Calculated properties

Crystal, Space group, Theory, Result
C7H5LaO7S, No. 2, r2SCAN+rVV10, slope of Eg versus pressure -16.7 meV/GPa; computed band gap volume deformation potential 0.58 eV; computed aV (lowest direct gap) 0.48 eV; inverse volume compressibility 34.5 GPa
B2FeTa2, No. 65, r²SCAN, real part of the dielectric constant at a wavelength of 633 nm 3.4; imaginary part of the dielectric function at 633 nm 22
Ag2Br2ClLi, No. 36, r2SCAN+rVV10, me* 0.35 m_e
FeO7P2, No. 12, HSE, computed minimum direct band gap 2.05 eV
LaYIr, C2/m, r²SCAN, La 5d partial density of states at the Fermi level per eV per La atom 1.34; La 4f partial density of states at the Fermi level per eV per La atom 0.075; Y 4d partial density of states at the Fermi level per eV per Y atom 0.85; Ir 5d partial density of states at the Fermi level per eV per Ir atom 0.31
Ca2CoGe4Ru3, No. 115, r²SCAN, Co–Ge nearest-neighbor distance 2.39 angstrom; Ru–Ge nearest-neighbor distance 2.39 angstrom; Ca–Ge nearest-neighbor distance 3.22 angstrom
GaMg3Rh3, No. 65, r²SCAN, colour parameter L* 77; a* coordinate in CIELAB color space 0.00; CIELAB b* 3; CIELAB chroma C* 3
RbNiIO6, P312, r²SCAN, "O 2p PDOS per atom integrated over occupied states 4.9; oxygen 2p band centre (filled states only, valence band top at zero) -2.52 eV"